Calculated properties

## amorphous SiO2 with 4.1 OH per nm², reaction O-H* + O-InMe2* → (O)2InMe* + CH4 (later ligand exchange; following O-H* + InMe3 → O-InMe2* + CH4; the grafted In is bonded to one O of the surface), 1.45 nm² cell
transition-state theory on ωB97M-V//r²SCAN+rVV10 with a CCSD(T) cluster correction results
remark: r2SCAN+rVV10 missed its lab check on barriers; one patch of a glass that a learned potential made
log10[k(100 °C)/s⁻¹]: -1.8
log10[k(200 °C)/s⁻¹]: 1.2
log10[k(300 °C)/s⁻¹]: 3.2
log10[k(400 °C)/s⁻¹]: 4.6

## fluorinated (110) surface of rutile SnO$_{2}$ bearing 9.3 F atoms per nm², reaction Sn* + 4 F* + Si(CH3)3(OCH3)(g) → Sn vacancy + SnF3(OCH3)(g) + SiF(CH3)3(g) at a top Sn atom (originally bonded to 5 O and 1 F), surface unit cell of 1.29 nm²
RPBE//r²SCAN+rVV10 results
remark: r2SCAN+rVV10 missed its lab check on which materials etch; its electronic state is in doubt; sensitive to the slab's thickness
overall reaction energy per atom removed: 2.31 eV